With PBE0, we obtain for CrAsO4 (I41md, No. 109) a calculated Eg (direct) of 3.69 eV and a density of 5.57 g/cc.
With HSEsol, we obtain for CdAlGeN3 (Cc, No. 9) a calculated Eg (direct) of 3.37 eV, a density of 5.94 g/cc and an E_compound − E_competing phases of 16 meV atom⁻¹.
With HSE06, we obtain for MgZn3Se4 (P-43m) a calculated Eg (direct) of 2.58 eV and a density of 4.65 g/cc.
With r2SCAN, we obtain for LiLaTi2O6 (Pmmm, No. 47) a calculated Eg (direct) of 2.24 eV.
With HSE06, we obtain for Cs2AuScBr6 (I4/mmm, No. 139) a calculated Eg (direct) of 3.43 eV.
With HSE06, we obtain for CdSiAsP (I212121, No. 24) a calculated Eg (direct) of 1.85 eV.
Calculations on LiVO(PO4) (P1, No. 1) with r2SCAN+U yield a calculated Eg (direct) of 1.54 eV.
With r2SCANh, we obtain for InGaTe2 (C2/m, No. 12) a calculated Eg (direct) of 1.19 eV and a density of 5.30 g/cc.
Calculations on Li11Bi2I5 (R3m, No. 160) with HSE06 yield a calculated Eg (direct) of 1.85 eV.
Calculations on RbPbF3 (R3c, No. 161) with HSE06+D3 yield a calculated Eg (direct) of 5.65 eV, a density of 5.74 g/cc and an E_compound − E_competing phases of 11 meV atom⁻¹.
With HSE06, we obtain for SnP2S6 (R3) a calculated Eg (direct) of 2.40 eV.
Calculations on Li4Ba3Sb4 (Immm, No. 71) with HSE06 yield a calculated Eg (direct) of 0.31 eV.
Calculations on Na2TlTaTe4 (I-42m, No. 121) with r2SCAN+rVV10 yield a calculated Eg (direct) of 1.08 eV.
Calculations on FeAu(CO3)2 (P-1, No. 2) with r2SCANh yield a calculated Eg (direct) of 1.89 eV and a density of 5.22 g/cc.
Calculations on KNaHg2Cl6 (Pmc21, No. 26) with HSE06 yield a calculated Eg (direct) of 3.75 eV.
With HSE06, we obtain for Ca2C3 (P21/c, No. 14) a calculated Eg (direct) of 2.25 eV.